Calculated properties

| Formula | Symmetry | Method | Remark | Effective mass of electrons [mₑ] |
|---|---|---|---|---|
| tetragonal ordered SnZr0.5Ti0.5O3 | P4/mmm, tetragonal | mBJ | doubtful | 0.96 |
| orthorhombic Br2CsIPb | Amm2, orthorhombic | PBEsol | - | 0.26 |
| trigonal ordered AlAs0.5Sb0.5 | P3m1, trigonal | PBE | doubtful: the gap is so narrow that the bands may be inverted | 0.09 |
| YInN2 | R-3m | PBEsol | - | 0.18 |